Calculated properties

Calculations on CsNa2CrH6 (space group Pnnm, #58) with r2SCAN yield an energy above hull (E_hull) of 35 meV per atom, a cohesive energy per atom of 2.28 eV atom⁻¹ and a volumetric mass density of 2.77 g/cm3.